Calculated properties

SrRuO3 [Imma], +3% biaxial strain in the (001) plane by PBEsol => lattice parameter along the a axis 5.651 Å, unit-cell parameter b 8.010 Å, c 5.441 Å, crystallographic density Dx 6.383 g cm⁻³, ⟨dNN⟩ 2.085 Å, distance from strontium to the closest atom in its first coordination shell 2.453 Å [experiment: unstrained SrRuO3 (orthorhombic, Pnma): density 6.484 g/cm³]
KMnP [P4/nmm] by PW91 (remark: not the ground state) => net spin moment 0.54 μB/atom
Al2SeS, sheet by r2SCAN+D3(BJ) => EA 3.87 eV
In6Al2N7As [Cm], +3.38% shear strain between [001] and [010] by PBE => DOS near EF (about ±0.4 eV) 0.059 states/eV per atom, elastic strain energy 2.483 meV/atom, shear stress τ 1.479 GPa